formula, symmetry, system, method, remark, defect formation energy [eV]
MoW3Se4Te4, "Cm, #8", "neutral interstitial Se (Se_i), 24-atom cell, chemical potentials of the pure elements", PBE, doubtful: it includes the strain energy of another functional's geometry, 4.5